compound, space group, case, theory, remark, result, observed
GaBP2, P3m1, -, GGA-PBEsol, without LO-TO splitting, highest Γ-point phonon frequency 726 cm-1, -
MoGa3, P42/mnm, "neutral gallium-on-molybdenum antisite (GaMo), 32-atom cell, Ga-rich", r2SCAN+rVV10, -, E_form 1.11 eV, -
AlIn3Ga4P6Sb2, Pm, -, optB88-vdW, doubtful: it includes the strain energy of another functional's geometry, mixing enthalpy with respect to R3m In2Ga2P3Sb and R3m Al2Ga2P3Sb 1.919 meV/atom, -
Y2PtNi3Si4, P-4m2, "neutral Pt-on-Si antisite (site 1 of 3), 30-atom cell", SG4, -, DOS within ~0.4 eV of E_F 0.559 states/eV per atom, -
ZnInSn, F-43m, -, MACE-MPA-0 (machine-learned potential), -, lowest optical-branch frequency at the BZ center (negative for an imaginary mode) 77.96 cm-1, -
YNi4Sn6 (001), I-42m, 13.9 Å film, DFT-LDA, -, electron work function 4.45 eV, -
Ru6Al5P (001), Immm, 12.5 Å film, HSE, -, electron work function 4.74 eV, -
TlHBr2, I4/mcm, -, r²SCAN, -, conduction-band effective mass 0.31 m_0, -
Sn3O4, P21/c, "Hf substituting for Sn (6-fold site), 1 in 12", optB88-vdW, doubtful: it includes the strain energy of another functional's geometry, substitutional energy -6.28 eV, -
YScPt, P31m, "titanium at the yttrium position (TiY), 1 in 9", OFR2, doubtful: it includes the strain energy of another functional's geometry, substitutional energy 1.18 eV, -
Sb4O2S2TeSe, Cm, -, r²SCAN, doubtful, reciprocal of the direction-averaged inverse hole effective mass 0.497 m_0, -
AgInSe2, R-3m, "Be substituting for In, 1 in 7", r2SCAN+D4, -, calculated widest DOS gap near the Fermi level E_F 0.295 eV; calculated E_LUMO − E_HOMO 0.000 eV, "undoped AgInSe2 (chalcopyrite, I-42d): band gap = 1.24 eV"
SrB2C2, -, "(100) film, about 8 Å thick ({110} on the underlying tetragonal axes), with Ga for the outermost B", DFT-LDA, -, electron work function 4.45 eV, -
Rb2NaTlF6, Fm-3m, "tin at the thallium position (SnTl), 1 in 4", HSE, doubtful, total magnetic moment per cell 0.000 Bohr magnetons; largest local magnetic moment (spin contribution) 0.000 Bohr magnetons, -
yttrium(III) telluride (001), Fddd, 12.9 Å film, HSE, -, calculated E_gap 1.76 eV, -
ScTe, P63/mmc, "Pb substituting for Sc, 1 in 16", PET-MAD-S 1.6 (machine-learned potential), -, substitutional energy 2.57 eV, -
ScIrAl2, Cmcm, -, TM, doubtful: it includes the strain energy of another functional's geometry, ΔH_f -0.76 eV/atom, -
Nb2Mo6C3N5, P3m1, -, DFT-LDA, -, DOS within ~0.4 eV of E_F 0.335 states/eV per atom, -
SnSi11, P31m, "neutral copper interstitial (Cu_i), 36-atom cell, Sn-rich", BEEF-vdW, doubtful: it includes the strain energy of another functional's geometry, E_form 1.52 eV, -
KTaO3, Pm-3m, "Cs substituting for K, 1 in 8", vdW-DF3-opt2, doubtful: it includes the strain energy of another functional's geometry, substitutional energy 1.29 eV, -
Sn3S3Se2Te, Cm, "2D form, 2 layers", r2SCAN+rVV10, doubtful, IP 5.93 eV, -
RbInP, C2/m, -, r²SCAN, -, ΔH_f -0.53 eV/atom, -
HgInPSe (11-20), R3m, 12.6 Å film, HSE, -, IP 5.76 eV, -
YZr3Al8, R3m, "Nb substituting for Zr (next to 12 Al and 4 Zr), 1 in 12", r²SCAN, -, "unit-cell parameter a 5.347 Å; cell parameter along the c axis 26.29 Å; ⟨d_NN⟩ (dopant site, 16-fold coordination) 3.132 Å; volumetric strain based on volume per atom -0.652 %", -
Cu4Al (0001), P-3m1, 20.3 Å film, r²SCAN, -, DOS within ~0.2 eV of E_F 0.352 states/eV per atom, -
hafnium triselenide, P21/m, "carbon at the selenium position (CSe) (site 1 of 3), 1 in 24", rev-vdW-DF2, doubtful: it includes the strain energy of another functional's geometry, substitutional energy 3.68 eV, -
Ga5Al3P5As3, Pm, "neutral gallium-on-arsenic antisite (GaAs) (site 1 of 3), 32-atom cell", DFT-LDA, -, largest local magnetic moment (spin contribution) 0.000 Bohr magnetons, -
HfTa7C8, P2/m, "neutral hafnium-on-tantalum antisite (HfTa) (site 5 of 5), 32-atom cell", r2SCAN+SOC, -, DOS within ~0.4 eV of E_F 0.281 states/eV per atom, -
LaAuAl2, C2/m, -, GGA-PBEsol, -, volume 21.9 A^3/atom, -
A15 Mo3Sn, Pm-3n, "yttrium at the molybdenum position (YMo), 1 in 24", r²SCAN, -, substitutional energy 0.52 eV, -
Ca4Cu3Zn, Pmm2, "neutral native copper interstitial (Cu_i), 32-atom cell", r²SCAN, -, displacement d_max of the most displaced host atom 0.418 Å, -
4Hb-tantalum diselenide, P63/mmc, -, DFT-LDA, -, DOS within ~0.4 eV of E_F 0.572 states/eV per atom, -